{"compound": "quadruple perovskite Ru4Cu3NdO12", "method": "DFT (r2SCAN)", "dNN(Cu–O) [Å]": 1.93, "dNN(Ru–O) [Å]": 2.00, "dNN(Nd–O) [Å]": 2.61}
{"compound": "MgInGa6", "space_group": "P4/mmm", "method": "DFT (r2SCAN)", "Ga–Ga nearest-neighbor distance [Å]": 2.93, "dNN(Mg–Ga) [Å]": 2.93, "dNN(In–Ga) [Å]": 2.99}
{"compound": "triclinic Na6Cu9P8O32", "space_group": "P-1", "method": "r2SCAN+U", "dNN(P–O) [Å]": 1.53, "dNN(Cu–O) [Å]": 1.89, "dNN(Na–O) [Å]": 2.23}
{"compound": "KLi2VO4", "space_group": "I-42m", "method": "DFT (r2SCAN)", "dNN(V–O) [Å]": 1.72, "dNN(Li–O) [Å]": 2.08, "dNN(K–O) [Å]": 2.58}
{"compound": "orthorhombic Au5Pt3", "space_group": "Cmmm", "method": "DFT (r2SCAN)", "Pt–Pt nearest-neighbor distance [Å]": 2.82, "dNN(Pt–Au) [Å]": 2.84, "Au–Au nearest-neighbor distance [Å]": 2.85}
{"compound": "trigonal Be8Ru3Ti", "space_group": "P3m1", "method": "DFT (r2SCAN)", "Be–Be nearest-neighbor distance [Å]": 2.12, "dNN(Ru–Be) [Å]": 2.49, "dNN(Ti–Be) [Å]": 2.55}
{"compound": "Sr2AuGa", "space_group": "Amm2", "method": "DFT (r2SCAN)", "dNN(Au–Ga) [Å]": 2.65, "dNN(Sr–Ga) [Å]": 3.23, "dNN(Sr–Au) [Å]": 3.24}
{"compound": "orthorhombic In3Pt4Mg2", "space_group": "Cmce", "method": "DFT (r2SCAN)", "dNN(Pt–In) [Å]": 2.65, "dNN(Mg–Pt) [Å]": 2.74}
{"compound": "Y3Ni2B2N3", "space_group": "I4/mmm", "method": "DFT (r2SCAN)", "dNN(B–N) [Å]": 1.46, "dNN(Ni–B) [Å]": 2.11, "dNN(Y–N) [Å]": 2.34}
{"compound": "CsCo2PuBr8", "space_group": "R-3", "method": "r2SCAN+U+rVV10", "dNN(Co–Br) [Å]": 2.34, "dNN(Pu–Br) [Å]": 2.88, "dNN(Cs–Br) [Å]": 3.87}
{"compound": "Cu2SnTe3", "space_group": "Fdd2", "method": "r2SCAN+rVV10", "dNN(Cu–Te) [Å]": 2.55, "dNN(Sn–Te) [Å]": 2.77}
{"compound": "Ca3Ni2Si4", "space_group": "C2/m", "method": "DFT (r2SCAN)", "dNN(Ni–Si) [Å]": 2.26, "dNN(Ca–Si) [Å]": 3.01}